{"formula": "tetragonal Ir₂Pd", "sg": "I4/mmm, #139", "case": "In on the Ir site, 1 in 18", "xc": "PET-OMAD-S (machine-learned potential)", "substitution energy [eV]": 0.06}
{"formula": "Nb3B2", "sg": "P4/mbm", "case": "Ta substituting for Nb (6-fold site), 1 in 18", "xc": "PET-OMAD-S (machine-learned potential)", "substitution energy [eV]": -0.08}
{"formula": "trigonal TiSiC₂", "sg": "P3m1, #156", "case": "Al on the Ti site, 1 in 9", "xc": "PBE", "substitution energy [eV]": 1.44}
{"formula": "trigonal Sn₂GeSeTe₂", "sg": "P3m1, #156", "case": "P on the Te site (next to 3 Ge and 3 Sn), 1 in 8", "xc": "PBEsol", "substitution energy [eV]": 0.63}